DFT results

crystal  symmetry  case  theory  remark  result
an isolated pair of neutral Sn and Cs atoms  -  lowest electronic state found, relative to the separate atoms  scalar-relativistic r2SCAN  not checked against measurements  interaction energy (0.8 Å apart) 776.0 eV; interaction energy (0.9 Å apart) 495.0 eV; interaction energy (1 Å apart) 318.1 eV; interaction energy (1.1 Å apart) 209.1 eV; interaction energy (1.2 Å apart) 141.3 eV; interaction energy (1.3 Å apart) 97.80 eV
clean Mo(110) compared with amorphous SiO2 with an OH density of 4.1 nm⁻²  -  initial uptake of tetrakis(dimethylamido)molybdenum after the inhibitor acetylacetone (enol) (100 Pa; a layer with a one-molecule gap in each cell wherever it stays), under 10 Pa of precursor  transition-state theory on r2SCAN+rVV10 (no better than guessing on published processes)  this method missed its lab check on sticking probabilities; first steps on ideal surfaces, not a film's selectivity; one patch of a glass that a learned potential made; the slab has a lower form; this approach missed its lab check on selectivity; uptake on Mo(110) may be too high; uptake on SiO2 may be too high  log10 of the uptake rate on Mo(110) over that on SiO2 (150 °C) -9.6; log10 of the uptake rate on Mo(110) over that on SiO2 (250 °C) -9.6; log10 of the uptake rate on Mo(110) over that on SiO2 (350 °C) -9.5
LaAg2  Imma  r²SCAN geometry, a < b < c setting  r2SCAN + SOC  -  ballistic conductance per area (across the (001) plane) 0.473 ×10¹⁵ S/m²; ballistic conductance per area (across the (100) plane) 0.537 ×10¹⁵ S/m²; ballistic conductance per area (across the (010) plane) 0.423 ×10¹⁵ S/m²; ballistic conductance per area (across the (110) plane) 0.522 ×10¹⁵ S/m²; ballistic conductance per area (across the (101) plane) 0.526 ×10¹⁵ S/m²; ballistic conductance per area (across the (011) plane) 0.467 ×10¹⁵ S/m²
methylated amorphous SiO2 (a model of SiOCH), with 2.8 Si-CH3 and 1.4 OH per nm²  -  reaction O-H* + Ru(EtCp)(NC4H4) → O-Ru(NC4H4)* + EtCpH (Ru(EtCp)(NC4H4) = (ethylcyclopentadienyl)(pyrrolyl)ruthenium), 1.45 nm² cell, gas at 10 Pa  transition-state theory on r2SCAN+rVV10  this method missed its lab check on sticking probabilities; a lower path may exist; one patch of a glass that a learned potential made; the product can fall back, so it assumes a further step that takes 1 s; the slab may have a lower form; with estimated vibrations  log10 of the net rate per site in s⁻¹, ignoring competing reactions (150 °C) -19.6; log10 of the net rate per site in s⁻¹, ignoring competing reactions (250 °C) -18.7; log10 of the net rate per site in s⁻¹, ignoring competing reactions (350 °C) -16.1; log10 of the net rate per site in s⁻¹, ignoring competing reactions (450 °C) -13.6
SrNi2Ge2  I4/mmm  cell and coordinates from the r²SCAN meta-GGA  r2SCAN meta-GGA  -  ballistic conductance per area (across the (001) plane) 0.515 ×10¹⁵ S/m²; ballistic conductance per area (across the (100) plane) 0.774 ×10¹⁵ S/m²; ballistic conductance per area (across the (110) plane) 0.740 ×10¹⁵ S/m²; ballistic conductance per area (across the (101) plane) 0.773 ×10¹⁵ S/m²; ballistic conductance per area (across the (111) plane) 0.744 ×10¹⁵ S/m²
InGaZnO4  P2/m  vanadium substitutional on Ga, cation-ordered structure, lowest-energy configuration for each charge state  HSE06 hybrid DFT  not checked against measurements  lowest principal value of the elastic dipole (positive if it expands the crystal) (charge +2, Fermi level at the valence band top) -0.6 eV; middle principal value of the elastic dipole (positive if it expands the crystal) (charge +2, Fermi level at the valence band top) 3.3 eV; highest principal value of the elastic dipole (positive if it expands the crystal) (charge +2, Fermi level at the valence band top) 11.2 eV
non-crystalline Al2O3 layer over a non-crystalline InGaZn4O7 underlayer  -  model's only O atom bonded to two Ga and one In in the amorphous InGaZn4O7 in a stack  PBEsol on HSE06 geometries  atoms' shifts narrowly missed their lab check; one small model of the interface  initial-state O 1s binding-energy shift (relative to the mean line inside the amorphous InGaZn4O7) -0.09 eV
gas-phase reaction AuCl(C2H4) → AuCl + C2H4  -  -  CCSD(T)//PBE0-D3(BJ)  -  bond dissociation enthalpy at 298 K 196.4 kJ/mol
the transition state of the gas-phase ligand exchange AlH(CH3)2 + Si2H6 → AlH2(CH3) + CH3SiH2SiH3  -  singlet path  ωB97X-D3(BJ)  -  magnitude of the imaginary frequency 375 cm-1; Al-Si distance (additional bond between the two reactants) 2.60 Å; Al-Si Mayer bond order (additional bond between the two reactants) 0.29; total Hirshfeld charge on the first reactant's atoms 0.05 e
one Na atom on free-standing pristine monolayer 1H-MoS2, at 4% biaxial tension  -  where it lands  r2SCAN+rVV10  -  Bader charge of Na 0.91 e; shortest Na-S distance 2.77 Å; shortest Na-Mo distance 3.51 Å
gaseous MgMe2  -  name: dimethylmagnesium  binary-encounter-Bethe (BEB) theory on Hartree-Fock orbitals with an ωB97M-V threshold  not checked against measurements  total electron-impact ionization cross section at 10 eV 0.259 Å²; total electron-impact ionization cross section at 12 eV 0.868 Å²; total electron-impact ionization cross section at 15 eV 2.11 Å²; total electron-impact ionization cross section at 20 eV 4.52 Å²; total electron-impact ionization cross section at 30 eV 7.41 Å²; total electron-impact ionization cross section at 50 eV 9.36 Å²
NH3* + I* → NH2* + HI* on CoSi(100) (Co/Si termination)  -  -  harmonic transition-state theory on r2SCAN+rVV10//rev-vdW-DF2  the same calculation in rev-vdW-DF2 missed its lab check on barriers; the energy of spin polarization is rev-vdW-DF2's; the slab's lower magnetic state isn't used  log10 of the backward rate constant in s⁻¹ (300 °C, per site at unit coverages) 10.6
clean (0001) surface of ruthenium  -  reaction Ru(EtCp)2 → C14H17Ru* + H* (by C-H scission; Ru(EtCp)2 = bis(ethylcyclopentadienyl)ruthenium) at a full inhibitor layer of 3-hexyne (bound by hexyne → C6H9* + ½ H2; 3.2 per nm²), less one molecule per cell,, 10 Pa gas pressure, 1.57 nm² cell  transition-state theory on optB88-vdW//r2SCAN+rVV10  not checked against measurements; with estimated vibrations  Arrhenius activation energy of the reaction from the adsorbed state (250 °C) 0.83 eV; log10 of the rate constant of the reaction from the adsorbed state in s⁻¹ (250 °C) 4.8; log10 of the reverse rate constant in s⁻¹ (250 °C) 7.7; log10 of the reaction probability per collision (250 °C) -5.5
O vacancy near the amorphous Al2O3/amorphous InGa3Zn2O8 interface  -  d = 1.2 Å from interface 1 into a-Al2O3, first shell 2 Al / 1 Ga  HSE06 hybrid DFT  one site in one model; a metastable level; includes a wider rearrangement of the stack; not converged with the cell's size; this method missed its lab check; includes rebonding  vertical level above valence band of amorphous InGa3Zn2O8 (charge 0 to +1) 1.19 eV; relaxation energy after the vertical transition (charge 0 to +1) 1.51 eV; mass-weighted displacement ΔQ between the charge states (+1/0) 14.8 amu^½ Å
bulk InF3  R-3c  etch reaction InF3(s) + 2 HI(g) → InFI2(g) + 2 HF(g)  rev-vdW-DF2//r2SCAN+rVV10  only r2SCAN+rVV10 has a lab check's verdict  overall reaction energy per atom removed 1.01 eV
V_O defect in the interface region of a-SiO2 on a-InGaZnO4, interface model 2  -  1.2 Å into the amorphous InGaZnO4 from interface 1, total charge 0, reaction: the O vacancy + H2 → 2 H on its cations  r2SCAN+rVV10  one path at one site in one model; not checked against measurements  energy of the initial state relative to the neutral site alone and H2 in the gas 0.04 eV; energy of the transition state relative to the neutral site alone and H2 in the gas 1.18 eV
CH3CNHC* dissociation to CH3CNC* + H* at the (111) surface of rhodium  -  -  harmonic transition-state theory on optB88-vdW//rev-vdW-DF2  the same calculation in rev-vdW-DF2 missed its lab check on barriers  log10 of the forward rate constant in s⁻¹ (200 °C) -0.6; log10 of the forward rate constant in s⁻¹ (300 °C) 1.8; log10 of the forward rate constant in s⁻¹ (400 °C) 3.4; log10 of the backward rate constant in s⁻¹ (300 °C, per site at unit coverages) 0.9
gaseous SnCl2(OMe2)  -  name: dichloro(dimethyl ether)tin  binary-encounter-Bethe (BEB) theory on Hartree-Fock orbitals with an ωB97M-V threshold  not checked against measurements  total electron-impact ionization cross section at 10 eV 0.165 Å²; total electron-impact ionization cross section at 12 eV 0.710 Å²; total electron-impact ionization cross section at 15 eV 2.77 Å²; total electron-impact ionization cross section at 20 eV 6.61 Å²; total electron-impact ionization cross section at 30 eV 12.0 Å²; total electron-impact ionization cross section at 50 eV 16.3 Å²
CH3NHCH2C adsorbed on the Ni(111) surface  -  -  optB88-vdW//rev-vdW-DF2  the same calculation in rev-vdW-DF2 missed its lab check  formation energy (against CH4(g), NH3(g) and H2(g)) 2.50 eV
Cl solute atom at a CSL interface of Cu(111) and Ru(0001)  -  substituting on the most compressed Cu site, one solute atom per 0.72 nm², matched at 13:12 surface cells, rotated by 16.1°, Ru strained by -2.7% and -2.7%  r2SCAN meta-GGA  not checked against measurements; an idealized interface, with no sites tried inside the Ru  segregation energy from a substitutional site in bulk Cu (negative if bound) 0.07 eV
gas-phase DEA channel (CF3)2C=CH2 + e⁻ → CF3C(CF2)CH2⁻ + F  -  parent molecule: hexafluoroisobutene  r2SCAN-D4//ωB97X-D3(BJ)  not checked against measurements  thermochemical threshold energy at 0 K 3.56 eV
a-InGaZnO (In:Ga:Zn = 1:3:2)  -  O atom (bonded to 2 In, 1 Ga and 1 Zn; to 2 In and 1 Ga without the defect; 3.23 Å from the defect) at interstitial H (charge -1; as a hydroxyl; nearest metals Zn at 2.4 Å, In at 2.7 Å, Ga at 2.7 Å, Zn at 2.7 Å and In at 2.8 Å)  r2SCAN meta-GGA  such values missed their lab check; a learned potential made the glass; metals trap two of the electrons, and in HSE06 such forms are almost never as stable as charge +1; includes a lasting rearrangement of the glass  quadrupole coupling C_Q of ¹⁷O 3.57 MHz; field-gradient asymmetry η 0.24
4H-SiC  -  Co substitutional on Si, Si_h site, net magnetic moment 4 μB when the charge is -1 and 3 μB when it is -2  HISS  the spin is unsure  mass-weighted displacement ΔQ between the charge states (-1/-2) 0.51 amu^½ Å; largest displacement of an atom between the charge states (-1/-2) 0.05 Å
single H atom inserted into amorphous W2N  -  average over structural realizations, tunnelling omitted  r2SCAN + harmonic transition-state theory  not checked against measurements; the glass itself settled at a site, which makes this unsure; for H in metallic glasses such barriers are mostly above the measured ones; a learned potential made the glass; may be off by several orders of magnitude  log10 of the diffusivity in m²/s (25 °C) -24.6; log10 of the diffusivity in m²/s (100 °C) -21.0; log10 of the diffusivity in m²/s (400 °C) -14.5